DFT-r2SCAN run on NbAs [I41md], free-standing 0.69 nm thick (100) film, 4 atomic layers, with 2.4 N atoms/nm² adsorbed in an ordered layer on the top face, 300 K, current along [001] (remark: not checked against measurements; magnetic here, unlike the bulk, perhaps spuriously; functionals differ widely on its moments) finished: width-normalised ballistic conductance for a chemical potential shift of -0.2 eV = 1.11 G₀/nm, width-normalised ballistic conductance for a chemical potential shift of -0.1 eV = 0.925 G₀/nm, width-normalised ballistic conductance for a chemical potential shift of +0.1 eV = 0.715 G₀/nm, width-normalised ballistic conductance for a chemical potential shift of +0.2 eV = 1.13 G₀/nm
rev-vdW-DF2//r2SCAN+rVV10 run on bixbyite-structure In₂O₃(111) fluorinated to 3.4 F per nm², reaction In(en)* + 3 F* → In vacancy + InF3(en)(g) (en = ethylenediamine) at a top In atom (originally bonded to 3 O and 3 F), 1.78 nm² surface cell (remark: not checked against measurements) finished: desorption energy of the volatile etch product = 4.86 eV
RPBE run on diffusion of the O interstitial or interstitialcy along the Σ5 (310)[001] symmetric tilt grain boundary in rock-salt TiN (remark: not checked against measurements) finished: segregation energy relative to the same defect in bulk TiN (negative = favourable) = -4.42 eV
binary-encounter-Bethe (BEB) theory on G0W0 levels//ωB97X-D3(BJ) run on gaseous Co(allyl), name: (allyl)cobalt (remark: not checked against measurements) finished: peak total electron-impact ionisation cross-section = 13.7 Å², electron kinetic energy at the ionisation cross-section peak (E_peak) = 78 eV
TASK on r2SCAN+rVV10 geometries run on Mo(110)/w-Al₀.₆₇Sc₀.₃₃N(0001)/Mo(110) capacitor in short circuit, 8 cation planes thick, ordered alloy with zigzag chains of the rarer cation, at -1% biaxial strain, bcc Mo strained to fit the film, abrupt single-domain model (remark: not checked against measurements; the electrode is strained by up to 5.3%) finished: internal electric field along the film normal (positive along the polarization) = -0.7 MV/cm
DFT-r2SCAN run on BAs [F-43m], under a constant hydrostatic pressure of 4 GPa, in shear on (111) along [11-2], other stresses relaxed, stress and strain counted from the hydrostatic state finished: volumetric strain at a shear strain of 42% = -2.2 %, volumetric strain at a shear strain of 45.5% = -2.6 %, volumetric strain at a shear strain of 49% = -2.8 %, volumetric strain at a shear strain of 52.5% = -3.1 %, volumetric strain at a shear strain of 56% = -3.4 %
binary-encounter-Bethe (BEB) theory on G0W0 levels//ωB97X-D3(BJ) run on gaseous IrCl3, name: iridium trichloride (remark: not checked against measurements) finished: Maxwellian electron-impact ionization rate coefficient at Te = 2 eV = 4e-16 m³/s, Maxwellian electron-impact ionization rate coefficient at Te = 3 eV = 3.4e-15 m³/s, Maxwellian electron-impact ionization rate coefficient at Te = 5 eV = 2.3e-14 m³/s, Maxwellian electron-impact ionization rate coefficient at Te = 10 eV = 1.2e-13 m³/s
LAK on r2SCAN geometries run on amorphous indium gallium zinc oxide with an atomic ratio of In:Ga:Zn = 1:2:1, Zn atom (bonded to 4 O at 1.90 to 2.04 Å), defect-free, melt-quenched sample 6 (remark: such values missed their lab check; a learned potential made the glass) finished: ⁶⁷Zn quadrupole coupling constant (C_Q) = 25.0 MHz
optB88-vdW//rev-vdW-DF2 run on reaction Ni(acac)* → Ni* + acac* on Al-terminated NiAl(100), acac: acetylacetonate (remark: this method puts whole depositions too far uphill) finished: reaction energy for separately adsorbed reactants and products = -0.51 eV
r2SCAN+rVV10 run on Sn_6 on Si(111) terminated with 1 ML CH₃, counted as one CH₃ per top Si atom, not reacted with the substrate (remark: this method missed its lab check) finished: heaped or upright minus flat-lying energy difference = -1.44 eV
DFT-r2SCAN run on OsAl [Pm-3m], freestanding 0.75 nm thick membrane with (100) surface orientation, made, thickness 5 atomic layers, two Al-terminated surfaces, T = 300 K, I ∥ [010] (remark: not checked against measurements) finished: width-normalised ballistic conductance for a chemical potential shift of -0.2 eV = 6.90 G₀/nm, width-normalised ballistic conductance for a chemical potential shift of -0.1 eV = 6.08 G₀/nm, width-normalised ballistic conductance for a chemical potential shift of +0.1 eV = 5.02 G₀/nm, width-normalised ballistic conductance for a chemical potential shift of +0.2 eV = 4.41 G₀/nm
LAK on r2SCAN geometries run on Zn2SnO4 (P4122) with In on 3.12% of the Zn sites (7.7×10²⁰ cm⁻³), periodic array of neutral dopants, site beside 6 O, at the undoped r2SCAN lattice, site symmetry 2, no spin-orbit coupling (remark: not checked against measurements; another form is close in energy, and other methods may prefer it) finished: EF − E_CBM = 0.944 eV
HSE06 band edges on the r2SCAN+rVV10 line-up run on wurtzite-phase AlN (0001) layer between two grounded Ti-terminated TiN (111) contacts, 8 cation planes thick, rock-salt TiN strained to fit the film, abrupt single-domain model, with 1/3 N added for each outermost cation at its top interface, polarized away from the top interface (remark: this method missed its lab check) finished: Schottky barrier for electrons ΦBn (P away from the contact) = 3.07 eV, electron Schottky barrier height with polarization pointing toward the interface = 2.60 eV, Φp (P pointing away from the interface) = 2.59 eV, hole Schottky barrier height with polarization pointing toward the interface = 3.06 eV
r2SCAN + a Boltzmann size-effect model run on Pd2In [Pnma], (101) top surface, current in that plane and perpendicular to [010], single crystal with fully diffuse surfaces (remark: not checked against measurements; its bulk resistivity comes from a calculation that missed its lab check) finished: 295 K resistivity of a square nanowire, 5 nm × 5 nm cross-section = 37.3 μΩ·cm, 295 K resistivity of a square nanowire, 10 nm × 10 nm cross-section = 24.8 μΩ·cm, 295 K resistivity of a square nanowire, 20 nm × 20 nm cross-section = 18.3 μΩ·cm
DFT-r2SCAN run on a-Ga-Zn-O (cation ratio Ga:Zn = 2:1), Ga atom (with a share of the trapped electrons; neighbours O at 1.89, 1.91 and 1.97 Å; nearest metal Ga at 2.53 Å; 3.12 Å from the defect) at an O vacancy holding one H (charge -1; as H on metal; the missing O was bonded to 2 Ga and 1 Zn; nearest metals Ga at 1.8 Å, Ga at 1.9 Å, Ga at 3.1 Å, Ga at 3.1 Å and Zn at 3.3 Å) (remark: such values missed their lab check; a learned potential made the glass; metals trap two of the electrons) finished: ⁷¹Ga QCC (C_Q) = -19.8 MHz, quadrupole asymmetry parameter η = 0.33
HSE06 ΔSCF run on amorphous HfO₂ film on amorphous InGa₃Zn₂O₈, Hf atom (bonded to 6 O at 2.00 to 2.25 Å; 2.6 Å from the defect's centre; 0.1 Å into the amorphous HfO2 from the interface) at an O vacancy (charge +2; 2.0 Å into the amorphous HfO2 from the interface) in a stack (remark: atoms' shifts narrowly missed their lab check; one small model of the interface; the frozen core made Hf's shifts 21% too large in test molecules) finished: Hf 4f chemical shift from the average binding energy in the bulk-like region of the amorphous HfO₂ in the absence of the defect = 0.61 eV
ωB97M-V/SMD//B3LYP-D4 run on the aqueous cleavage of the Ta-O bond of TaO(OH)2-OTaO(OH)2 (a cluster model of Ta2O5) by HF2⁻, 4 further explicit waters, etchant at 1 mol/L, a path on which the metal first binds the new group (remark: this method missed its lab check; includes the metal's uptake of water; the metal may hold too few waters; forms with a further bridge, which can be much lower, were left out) finished: Gibbs free energy of association of the separated reactants into the reactant complex at 25 °C = -96.1 kJ/mol, free energy of the Ta–F bond-forming transition state TS1 relative to the isolated reactants at 25 °C = -62.9 kJ/mol, ΔG for forming the first intermediate, with the bond unbroken and a new non-water ligand on the metal, from the separate reactants at 25 °C = -132.8 kJ/mol, ΔG of the second intermediate vs. separated reactants (bond intact, new ligand other than H2O on the metal, 25 °C) = -161.3 kJ/mol, Gibbs free energy of TS3 (2 H transfers) relative to the separated reactants at 25 °C = -113.2 kJ/mol, free energy of intermediate 3 with respect to the isolated reactants at 25 °C (bond not yet cleaved, metal bearing a new group other than water) = -141.4 kJ/mol
DFT-HSE06 run on cubic ZnS, sulfur antisite on the zinc site (SZn), total magnetization (μB): 1 for q = +1, 0 for q = 0 (remark: other motions may carry the capture; the carrier changes its orbital on the way; such barriers missed their lab check, and real ones can be far lower) finished: nonradiative electron capture barrier in the Marcus approximation, charge state +1 before capture = 2.02 eV
PBEsol on HSE06 geometries run on rutile TiO₂ [P4₂/mnm], palladium-on-titanium substitution (PdTi), charge -2, spin 1, about D2h symmetry, nucleus: Pd with 6 O at 2.10 to 2.16 Å, part of the defect and with the most spin finished: net unpaired spin inside the atomic Voronoi polyhedron = 1.067 electrons
RPBE on r2SCAN geometries run on RhAl [Pm-3m], dissolved In, rich limits set by the pure elements or spontaneous vacancies, ignoring other compounds (remark: the same calculation in r2SCAN missed its lab check; may not be converged with the cell's size; this route is in doubt) finished: equilibrium activation energy Q for diffusion via Rh vacancies in the Rh-rich limit, measured from its lowest-energy site = 8.42 eV, equilibrium Ea for Rh-vacancy-assisted diffusion from the ground-state site, Al-rich = 3.66 eV
HSE06 on r2SCAN geometries run on amorphous InGaZnO4, In atom (bonded to 5 O; 3.20 Å from the defect) at an O vacancy with one H 2.2 Å away (charge -1; as H on metal; the missing O was bonded to 1 In, 1 Ga and 1 Zn; the metals nearest to the vacant site are In at 1.6 Å, Ga at 1.7 Å, Zn at 2.5 Å, Zn at 2.7 Å and Ga at 3.7 Å) (remark: such values missed their lab check, which had only other elements; a learned potential made the glass; metals trap two of the electrons, and in HSE06 such forms are almost never as stable as charge +1) finished: ¹¹⁵In C_Q = -236 MHz
PBEsol on r2SCAN geometries run on TaC [Fm-3m], iridium diffusing by the vacancy mechanism, substitutional on the Ta site, paired with V_Ta (remark: not checked against measurements; activation energies built on it missed their lab check) finished: Em (3D) = 4.89 eV, highest transition-state energy among the impurity hops, referenced to the ground-state impurity–vacancy complex = 2.50 eV
HSE06-D3(BJ)//r2SCAN+rVV10 run on InP (110) surface, otherwise clean, reaction AsH2C(CH3)3(g) + Cl* → AsHC(CH3)3* + HCl(g) (exchange with a surface group; the molecule's H atom bonds to the surface group's Cl atom, and the rest of the molecule stays on the surface) at a surface In atom, neighbouring P site occupied by H, cell area 1.47 nm² (remark: not checked against measurements; no saddle was found) finished: ΔE‡ (from the adsorbed state) = 1.78 eV
r2SCAN+rVV10 run on OH-terminated amorphous SiO₂ (4.1 OH/nm²), reaction O-H* + O-Cu(hfac)* → (O)2Cu* + Hhfac (later ligand exchange; following O-H* + Cu(hfac)2 → O-Cu(hfac)* + Hhfac; the grafted Cu is bonded to one O and one OH of the surface), 1.45 nm² surface cell (remark: this method missed its lab check on barriers; a higher saddle may lie on the way; a lower path may exist; may be largely strain; one patch of a glass that a learned potential made) finished: reaction barrier = 1.43 eV, reverse activation barrier measured from the adsorbed final state = 0.46 eV, maximum uphill energy along the full pathway through desorption, from any state to any later one = 1.95 eV
ωB97M-V/SMD//B3LYP-D4 with no outer waters run on aqueous [Co(C5H7O2)(H2O)4]²⁺, octahedral, singlet, ligand bound by 2 carbonyl O; ligand, in any protonation state: acetylacetonate finished: highest occupied molecular orbital (HOMO) energy = -9.494 eV, LUMO level (possibly a diffuse orbital) = -0.876 eV, continuum-model energy of solvation = -866.4 kJ/mol, dipole moment about the center of mass = 11.33 D
PBEsol ΔSCF on r2SCAN geometries run on β-Ga₂O₃ [C2/m], zinc-zirconium pair (ZnGa–ZrGa), charge 0, on the Ga site with 6 O at 1.94 to 2.07 Å, atom: Zr with 6 O at 1.97 to 2.23 Å, part of the defect (remark: such values missed their lab check, which had only other elements) finished: ΔEB(Zr 3d) relative to Zr_Ga (q = +1) = -0.55 eV
DFT (LDA) run on polar orthorhombic (Pca21) Hf0.25Zr0.75O2 with Al on 6.25% of the cation sites and compensating vacancies on 1.56% of the O sites, stress-free, one quasi-random Zr23Hf7Al2O63 cell, single domain, axis 1 the long one and 3 along the polarization as counted from fluorite (remark: not checked against measurements) finished: d31 = -3.0 pm/V, d32 = -2.9 pm/V, d15 = -6.0 pm/V, d24 = 15.1 pm/V
DFT-r2SCAN run on O vacancy near the HfO₂/In-terminated InP(001) interface, 2.1 Å into the amorphous HfO2 from interface 1, the upper cation-terminated (001) face of InP against HfO2, at a site bonded to 3 Hf, Fermi level at the VBM of InP, against O2 molecules (remark: one site in one model; not checked against measurements) finished: formation energy of the +1 charge state = 3.63 eV
PBEsol on HSE06 geometries run on diamond-cubic Ge [Fd-3m], Mn on Ge's site, at the measured lattice, charge -1, spin 2, about Cs symmetry, nucleus: Ge with 3 Ge at 2.43 to 2.45 Å and 1 Mn at 2.50 Å, 2.5 Å from the atom with the most spin (remark: the isotropic part lacks core polarization) finished: a_iso(⁷³Ge) = 8.91 MHz, ⁷³Ge axial hyperfine parameter b (defined by A∥ = a + 2b) = 1.51 MHz
LAK on r2SCAN geometries run on β-Ga2O3 (C2/m) with Lu on 1.67% of the Ga sites (6.3×10²⁰ cm⁻³), periodic array of neutral dopants, site beside 6 O, at the undoped r2SCAN lattice, no spin-orbit coupling (remark: not checked against measurements) finished: conduction-band velocity normalised to the undoped value, after correction for supercell folding, at the energy to which one electron per dopant would fill the band = 0.99, unfolded conduction band (CB) weight at the Fermi level for an electron density equal to the dopant density = 98 %, proportion of conduction-band wavefunction weight on Lu sites at EF assuming one electron per dopant = 0.4 %, conduction-band character from the original atom on the dopant site before substitution, at the one-electron-per-dopant Fermi level = 0.9 %
transition-state theory on rev-vdW-DF2 with r2SCAN+rVV10's prefactor run on isolated Mn adatom on graphene under 3% biaxial tensile strain (remark: the same calculation in r2SCAN+rVV10 missed its lab check on barriers; a closer site of lower spin may have been missed) finished: k_hop per path along the easiest direction (T = 25 °C) = 1.2e+11 s⁻¹
LAK on r2SCAN geometries run on a-In-Zn-O (cation ratio In:Zn = 1:2), H atom (neighbours In at 1.84 Å (which has 5 O), In at 2.00 Å (4 O); nearest O at 2.65 and 2.71 Å) at an O vacancy holding two H (charge 0; as two H on metals; the missing O was bonded to 2 In and 2 Zn; nearest metals Zn at 1.9 Å, In at 2.4 Å, Zn at 2.6 Å, In at 2.8 Å and Zn at 3.0 Å) (remark: such values missed their lab check, which had only other elements; a learned potential made the glass) finished: ²H QCC (C_Q) = 0.066 MHz, quadrupole asymmetry parameter η = 0.12